PET-OMAD-S (machine-learned potential) run on TiIrBi in F4̄3m (remark: without LO-TO splitting) finished: highest Γ-point phonon frequency = 195 cm^-1
PET-OMAD-S (machine-learned potential) run on LaPdPb in P6₃mc (remark: without LO-TO splitting) finished: highest Γ-point phonon frequency = 129 cm^-1